[HSE06 on r²SCAN geometries] amorphous phase of In-Ga-Zn-O with 3:1:2 cation stoichiometry, O atom (bonded to 2 In and 2 Zn; 3.90 Å from the defect) at an O vacancy (charge 0; the missing O was bonded to 1 In and 3 Zn; nearest metals In at 1.7 Å, Zn at 2.0 Å, Zn at 2.3 Å, Zn at 2.5 Å and Zn at 3.4 Å) (remark: such values missed their lab check; a learned potential made the glass; it may ionize in a larger cell): C_Q(¹⁷O) = 3.26 MHz
[r²SCAN on r²SCAN+rVV10 geometries] 2H-MoS2 (space group P63/mmc) with P replacing 2.08% of the S atoms (7.7×10²⁰ cm⁻³), bulk layered crystal, periodic array of neutral dopants, at the undoped r2SCAN+rVV10 lattice, no spin-orbit coupling (remark: the same calculation in HSE06 missed its lab check): theoretical bandgap shift of the undoped host with the same number of holes and a uniform compensating background = 0.009 eV, hole optical effective mass (undoped host, same hole concentration, jellium background) = 0.861 m₀, unscreened plasma energy of the undoped host at the same hole concentration with a jellium background = 1.11 eV
[PBE0-D3(BJ)] gaseous Co(dmp)2, dmp: 3-dimethylaminopropyl (remark: a ground state's spin is unsure): Co-L bond length (L bound through C) = 2.014 angstrom, Co-L bond length (L bound through N) = 2.000 angstrom, intrinsic atomic orbital partial charge on the central cobalt = 0.80 e, QTAIM charge on the central Co = 0.81 e
[HSE06-D3(BJ)//r²SCAN+rVV10] MgCl2(10-14), ligand transfer Cl* + Hhfac → hfac* + HCl, which hands hfac to a top Mg atom (originally bonded to 5 Cl), 1.56 nm² cell (remark: not checked against measurements): initial-state adsorption energy E_ads (negative values indicate binding) = -0.73 eV, reaction energy from the separated reactants to the separated products = 0.16 eV, reaction energy before product desorption, relative to the separated reactants = -0.02 eV, energy of the desorbed gaseous product relative to its adsorbed state = 0.18 eV
[r²SCAN ΔSCF on r²SCAN+rVV10 geometries] amorphous HfO2 with 6.7 F atoms/nm², surface Hf atom (bonded to 6 O and F; 3.5 Å below the surface's top heavy atom; one of 2 alike) (remark: its lab check passed, but had no case like this; one small patch, and a learned potential made the glass; the surface is metastable, as it has a lower form; its calibration, in a metal, may not carry over; less sure for a transition metal in a compound): EB(Hf 4f7/2) (E_vac = 0, calibrated to one experimental line) = 22.35 eV
[r²SCAN ΔSCF] alpha-quartz SiO2 [P3221], Ge on Si's site next to Sn on Si's site, charge 0, atom: Sn with 4 O at 1.91 to 1.92 Å, part of the defect (remark: such values missed their lab check, which had only other elements): Sn 3d core-level shift with respect to Sn_Si in the 0 charge state = -0.05 eV, initial-state contribution to the Sn 3d core-level shift relative to substitutional Sn on the Si site in charge state 0 = -0.01 eV, final-state component of the Sn 3d CLS (vs. Sn_Si with q = 0) = -0.04 eV
[r²SCAN molecular dynamics] ordered Si0.5Ge0.5 [#216], Ge recoil, bonded to 4 Si, 144-atom cell at 0 K, kicked about 3° off [100], 52° from pointing at a bonded neighbour, on a line that passes 1.8 Å from the Si atom 4.2 Å ahead, one trajectory after a recoil of 17.2 eV: E_pot(t = 6.34 fs) − E_pot(perfect crystal) = 1.06 eV, E_pot(t = 8.06 fs) − E_pot(perfect crystal) = 1.61 eV, E_pot(t = 11.6 fs) − E_pot(perfect crystal) = 2.79 eV, E_pot(t = 19.22 fs) − E_pot(perfect crystal) = 4.53 eV, E_pot(t = 27.61 fs) − E_pot(perfect crystal) = 5.59 eV, E_pot(t = 38.94 fs) − E_pot(perfect crystal) = 6.97 eV
[RPA+rSE@PBEsol//r²SCAN+rVV10] NH3 adsorbed on fluorinated monoclinic ZrO2(-111), with 18.0 F per nm², coverage 0.75 per nm², intact (remark: not checked against measurements; the surface is metastable, as it has a lower form; a bond of the surface opens): adsorption energy, negative when adsorption is favourable = -1.30 eV